First-principles data

Compound; Case; Method; Remark; Result
a-SiO2 with a surface OH coverage of 4.1 per nm²; "reaction O-H* + HfCp(NMe2)3 → O-Hf(C5H5)(NMe2)2* + HNMe2 (HfCp(NMe2)3 = (cyclopentadienyl)tris(dimethylamido)hafnium) at a full inhibitor layer of butanoic acid (bound by nPrCOOH + OH* → C4H7O2* + H2O; 3.4 per nm²), less one molecule per cell,, 1.45 nm² cell"; HSE06-D3(BJ)//r2SCAN+rVV10; "not checked against measurements; one patch of a glass that a learned potential made; the separated products may be too high; the slab has a lower form"; E(separated products) − E(separated reactants) -1.75 eV
acac-release step BH2OC(CH3)(CHC(CH3)(O))* ⟶ acac* + BH2* at the Ru(10-11) surface; acac: acetylacetonate; r2SCAN+rVV10//rev-vdW-DF2; not checked against measurements; energy change of the surface reaction, each species adsorbed on its own -0.53 eV
*RuH2(PF3)4 → *RuH2(PF3)3 + *PF3 on the Al-terminated (100) facet of RuAl; -; RPBE//rev-vdW-DF2; "this method puts whole depositions too far uphill; an adsorbate has partly split"; energy change of the surface reaction, each species adsorbed on its own -2.02 eV
formation of Ta(CH3)NCl2* and CH4* from Ta(CH3)2NCl2* and H* on the nitrogen-terminated (10-11) facet of ε-TaN; -; rev-vdW-DF2; this method puts whole depositions too far uphill; energy change of the surface reaction, each species adsorbed on its own -0.18 eV
elementary step HCHO* + * → CH2* + O* on Ir(111); -; optB88-vdW//rev-vdW-DF2; not checked against measurements; energy change of the surface reaction, each species adsorbed on its own -0.15 eV
HfSiO4 in non-crystalline form; reaction Hf-O + NH3 → Hf-NH2 + H-O of one molecule with one Hf-O bond, lowest found in a search over such bonds; PBE0-D3(BJ) on r2SCAN+rVV10 geometries; "the same calculation in r2SCAN+rVV10 missed its lab check on reaction energies; a learned potential made the glass; the search is unsure in glasses with a metal; the attacked bond doesn't fully break"; ΔE_rxn (vs. free molecule + empty glass, negative = favourable) -1.10 eV
reaction Sc(C2H5)Cp2* → ScCp2* + C2H5* on Al/Sc-terminated Al3Sc(111); -; optB88-vdW//rev-vdW-DF2; this method puts whole depositions too far uphill; energy change of the surface reaction, each species adsorbed on its own -0.40 eV
Si(100)-(2×1) with H-Si-Si-H surface dimers (one H per dimer atom); reaction Si-H* + PCl3 → Si-Cl* + PHCl2, 1.18 nm² cell; rev-vdW-DF2//r2SCAN+rVV10; not checked against measurements; "energy change of reaction from isolated reactants to adsorbed products -0.82 eV; E(separated products) − E(separated reactants) -0.53 eV; E_des of the gaseous product 0.29 eV"
elementary step Al(C2H5)3* + RhCl(CO)2* → Al(C2H5)3Cl* + Rh(CO)2* on Al/Rh-terminated RhAl(110); -; r2SCAN+rVV10//rev-vdW-DF2; this method puts whole depositions too far uphill; energy change of the surface reaction, each species adsorbed on its own -0.06 eV
reaction Al(CH3CH(CH2)CH3)2(dmap)* → Al(CH3CH(CH2)CH3)2* + dmap* on Al/Ni-terminated NiAl(110); dmap: 1-dimethylamino-2-propoxide; r2SCAN+rVV10//rev-vdW-DF2; this method puts whole depositions too far uphill; energy change of the surface reaction, each species adsorbed on its own 0.38 eV
Cu2O(100) with 5.6 bridging OH per nm² (a model of copper's native oxide); "reaction O-[C3H9Si]* + HfCl4 → O-HfCl3* + [C3H9Si]Cl at a full inhibitor layer of (dimethylamino)trimethylsilane (bound by SiMe3(NMe2) + H* → SiC3H9* + C2H7N; 2.8 per nm²), 1.43 nm² cell"; optB88-vdW//r2SCAN+rVV10; "not checked against measurements; other bonds change too"; "energy change of reaction from isolated reactants to adsorbed products 1.14 eV; E(separated products) − E(separated reactants) -0.29 eV"
TiN(111) with a full monolayer of O at the next-layer N lattice sites and 1/3 ML H bonded to O; reaction O-H* + Mo(MeCp)(CO)2(NO) → O-Mo(CO)2(NO)* + MeCpH (Mo(MeCp)(CO)2(NO) = dicarbonyl(methylcyclopentadienyl)(nitrosyl)molybdenum), 0.93 nm² cell; RPBE//r2SCAN+rVV10; "not checked against measurements; the gaseous product is hardly bound there"; energy change of reaction from isolated reactants to adsorbed products 1.38 eV